Calculated properties

We ran r2SCAN on La2B5 [C2/c] and found that its heat of formation is -0.55 eV/atom.

When Zr2InBi2 [P4/mbm] is calculated with r2SCAN+rVV10, the heat of formation is -0.34 eV/atom.

We ran r2SCAN on CaCd2 [Imma] and found that its heat of formation is -0.37 eV/atom.

When HfAg2Zn3 [P6/mmm] is calculated with r2SCAN, the heat of formation is -0.01 eV/atom.

When Au4In2Sn [R-3m] is calculated with r2SCAN, the heat of formation is -0.13 eV/atom.

When Na2NpO4 [Pbam] is calculated with r2SCAN, the heat of formation is -2.68 eV/atom. In the lab, Na2NpO4 (Pbam) shows a formation enthalpy of -1763.8 kJ/mol (α, 298.15 K).

We ran r2SCAN+rVV10 on MnB12H12 [C2/m] and found that its heat of formation is -0.20 eV/atom.

When C10H18N2NiO8 [P2_1/c] is calculated with r2SCAN+rVV10, the heat of formation is -0.52 eV/atom.

When Y3RhIr2Ga2Sn [Amm2] is calculated with r2SCAN, the heat of formation is -0.91 eV/atom.

When LiSrCrF6 [P312] is calculated with r2SCAN+U, the heat of formation is -3.51 eV/atom.

When Cs2Li2VTe4 [C222] is calculated with r2SCAN+rVV10, the heat of formation is -1.02 eV/atom.

We ran r2SCAN on Mg2Rh4InSn [P4/mmm] and found that its heat of formation is -0.66 eV/atom.

When Ca2YMg2 [Cmmm] is calculated with r2SCAN, the heat of formation is -0.02 eV/atom.

When Sr4MnTi3O12 [Im-3m] is calculated with r2SCAN+U, the heat of formation is -3.23 eV/atom.

When BaRh4P2 [P4_2/mnm] is calculated with r2SCAN, the heat of formation is -0.67 eV/atom.

We ran r2SCAN+U on Ca2FeTa2O8 [C2/c] and found that its heat of formation is -3.02 eV/atom.

We ran r2SCAN on ZnGa4 [P4/mmm] and found that its heat of formation is 0.10 eV/atom.

When AgIn5S8 [P-42m] is calculated with r2SCAN+rVV10, the heat of formation is -0.67 eV/atom.

When YTa6C3S6 [C2/m] is calculated with r2SCAN, the heat of formation is -1.23 eV/atom.

When SrPdBN [P4/nmm] is calculated with r2SCAN, the heat of formation is -0.99 eV/atom.

We ran r2SCAN+rVV10 on C16H17ClO4 [P-1] and found that its heat of formation is -0.21 eV/atom.

We ran r2SCAN+rVV10 on (N2H5)2(C6O4Cl2) [P21/c] and found that its heat of formation is -0.40 eV/atom.

We ran r2SCAN on CaScAl [P63/mmc] and found that its heat of formation is -0.20 eV/atom.

When Hf2Co17 [R-3m] is calculated with r2SCAN, the heat of formation is -0.07 eV/atom.